Computed values

Task: estimate the PBEsol ΔSCF on r2SCAN geometries result for a complex of an oxygen-site vacancy and a substitutional calcium impurity at the hafnium site in monoclinic HfO₂ (space group No. 14) (charge -2, on the O site with 3 Hf at 2.04 to 2.14 Å, atom: O with 2 Hf at 1.96 to 2.05 Å and 1 Ca at 2.20 Å, 2.2 Å from the defect) (remark: such values missed their lab check).
Answer: core-level O 1s binding-energy shift (relative to the same site in the perfect crystal) -1.02 eV and core-level O 1s binding-energy shift (relative to the mean over O's sites in the perfect crystal) -1.26 eV

Q: What does r2SCAN ΔSCF give for a complex of an oxygen-site vacancy and a substitutional yttrium impurity at the lanthanum site in A-type La₂O₃ (charge +2, on the O site with 4 La at 2.37 to 2.45 Å, atom: O with 1 Y at 2.39 Å and 5 La at 2.67 to 3.03 Å, 2.4 Å from the defect) (remark: such values missed their lab check)?
A: The core-level O 1s binding-energy shift (relative to the same site in the perfect crystal) is 0.28 eV, the core-level O 1s binding-energy shift (relative to the mean over O's sites in the perfect crystal) is 0.02 eV, the initial-state part of the O 1s shift (relative to the same site in the perfect crystal) is 0.21 eV and the final-state (screening) part of the O 1s shift (relative to the same site in the perfect crystal) is 0.07 eV.

Task: estimate the r2SCAN ΔSCF result for an O atom (of a hydroxyl; neighbours Ga at 1.84 Å (which has 4 O), Ga at 1.92 Å (5 O); H at 0.993 Å; 0.99 Å from the defect) at interstitial H (charge +1; as a hydroxyl; nearest metals Ga at 2.3 Å, Ga at 2.4 Å, Ga at 2.6 Å, Ga at 3.3 Å and Ga at 3.3 Å) in amorphous Ga-Zn oxide (Ga:Zn = 2:1) (remark: a learned potential made the glass; without the cell's charged background, about 0.2 eV higher per unit of positive charge).
Answer: core-level O 1s binding-energy shift (relative to its element's mean in the defect-free film) 1.22 eV

Task: estimate the r2SCAN ΔSCF on r2SCAN+rVV10 geometries result for an O atom (in O2Ru; bonded to Ru, and to Si of the surface) of reacted RuO4 (split into ClO2Ru (with Cl from the slab, on Si) and 2 × O (on Si)) on Si(111) slab with every first-layer Si singly terminated by Cl (areal coverage of 0.87 per square nanometer) (remark: not checked against measurements; other products may be lower; less sure, as electrons probably drifted into a level that the hole pulls down).
Answer: core-level O 1s binding-energy shift (relative to O bonded to Ru in gaseous RuO4) -2.72 eV and final-state (screening) part of the O 1s shift (relative to O bonded to Ru in gaseous RuO4) -1.36 eV

Task: estimate the r2SCAN ΔSCF result for an O atom (neighbours Ga at 1.81 Å (which has 4 O), Ga at 1.95 Å (5 O), In at 2.22 Å (6 O); 2.66 Å from the defect) at an O vacancy (charge 0; the missing O was bonded to 1 In and 3 Ga; nearest metals Ga at 1.6 Å, Ga at 1.7 Å, Ga at 2.3 Å, In at 2.7 Å and Ga at 3.2 Å) in a-InGaO (In:Ga = 1:2) (remark: not checked against measurements; a learned potential made the glass).
Answer: core-level O 1s binding-energy shift (relative to its element's mean in the defect-free film) -0.12 eV

Q: What does r2SCAN ΔSCF on HSE06 geometries give for an O atom (bonded to 2 Si at 1.62 to 1.66 Å with an angle of 136°; 3.8 Å from the defect's centre; 0.2 Å into the amorphous SiO2 from the interface) at interstitial H (charge -1; 1.3 Å into the amorphous SiO2 from the interface) in a stack of SiO₂/Si(110) (remark: atoms' shifts narrowly missed their lab check; one small model of the interface)?
A: The core-level O 1s binding-energy shift (relative to the same atom without the defect) is -0.23 eV.

Q: What does r2SCAN ΔSCF on HSE06 geometries give for an O atom (bonded to 3 Al at 1.77 to 1.83 Å; 4.0 Å from the defect's centre; 3.0 Å into the amorphous Al2O3 from the interface) at an O vacancy (charge +2; 2.6 Å into the amorphous Al2O3 from the interface) in a stack of amorphous Al₂O₃ film on a β-Ga₂O₃(2̄01) substrate (remark: atoms' shifts narrowly missed their lab check; one small model of the interface; the glass has partly ordered; includes a wider rearrangement of the stack)?
A: The core-level O 1s binding-energy shift (relative to the same atom without the defect) is 1.56 eV.

Task: estimate the r2SCAN ΔSCF result for an O atom (neighbours Ga at 1.88 Å (which has 5 O), Ga at 1.98 Å (6 O), In at 2.18 Å (5 O), In at 2.50 Å (4 O); 2.75 Å from the defect) at an O vacancy (charge 0; the missing O was bonded to 4 In; nearest metals In at 1.6 Å, In at 2.2 Å, In at 2.2 Å, In at 2.6 Å and In at 3.6 Å) in amorphous In-Ga oxide (In:Ga = 2:1) (remark: not checked against measurements; a learned potential made the glass).
Answer: core-level O 1s binding-energy shift (relative to its element's mean in the defect-free film) -0.05 eV

Task: estimate the PBEsol ΔSCF on HSE06 geometries result for an O atom (bonded to 1 Ga at 1.89 Å, 1 Zn at 2.07 Å and 1 In at 2.07 Å; 2.8 Å from the defect's centre; 2.5 Å into the amorphous InGaZnO4 from the interface) at an O vacancy with added N (charge -1; at the interface) in a stack of amorphous SiO₂ on an amorphous InGaZnO₄ substrate (remark: atoms' shifts narrowly missed their lab check; one small model of the interface; includes a wider rearrangement of the stack).
Answer: core-level O 1s binding-energy shift (relative to the same atom without the defect) -0.41 eV, initial-state part of the O 1s shift (relative to the same atom without the defect) -0.27 eV and final-state (screening) part of the O 1s shift (relative to the same atom without the defect) -0.14 eV

Q: What does r2SCAN ΔSCF on HSE06+D3(BJ) geometries give for an O atom (bonded to 1 H at 0.97 Å and 2 Al at 1.78 to 2.04 Å; 0.0 Å from the defect's centre; 1.7 Å into the amorphous Al2O3 from the interface) at an O dangling bond (backed by one Al) (charge -1; 1.7 Å into the amorphous Al2O3 from the interface) in a stack of amorphous Al₂O₃ on single-layer WSe₂ (remark: atoms' shifts narrowly missed their lab check; one small model of the interface; includes a wider rearrangement of the stack; a bond of the stack has broken; the defect has rebonded away from its first site)?
A: The core-level O 1s binding-energy shift (relative to the mean line inside the amorphous Al2O3 without the defect) is 0.02 eV.

Q: What does r2SCAN ΔSCF on HSE06 geometries give for an O atom (bonded to 1 H at 0.97 Å, 1 Zn at 2.02 Å, 1 In at 2.18 Å and 1 Hf at 2.30 Å; bonded to the added H; 0.1 Å into the amorphous InGa3Zn2O8 from the interface) at a Ga vacancy with added H (charge +1; spin moment 1 μB; 1.4 Å into the amorphous InGa3Zn2O8 from the interface) in a stack of amorphous HfO₂ on an amorphous InGa₃Zn₂O₈ substrate (remark: atoms' shifts narrowly missed their lab check; one small model of the interface; the mean of any spin-split line; includes a wider rearrangement of the stack; atoms move off their sites; the passivant doesn't stay bonded at the defect)?
A: The core-level O 1s binding-energy shift (relative to the mean line inside the amorphous InGa3Zn2O8 without the defect) is 1.52 eV.

Q: What does HSE06 ΔSCF on r2SCAN geometries give for an O atom (neighbours Ga at 1.83 Å (which has 4 O), Ga at 1.88 Å (4 O), Ga at 1.92 Å (4 O); 2.42 Å from the defect) at an O vacancy (charge +2; the missing O was bonded to 3 Ga; nearest metals Ga at 2.2 Å, Ga at 2.6 Å, Ga at 2.9 Å, Ga at 3.1 Å and Ga at 3.1 Å) in a-InGaO (In:Ga = 1:5) (remark: not checked against measurements; a learned potential made the glass; without the cell's charged background, about 0.2 eV higher per unit of positive charge)?
A: The core-level O 1s binding-energy shift (relative to its element's mean in the defect-free film) is 1.36 eV.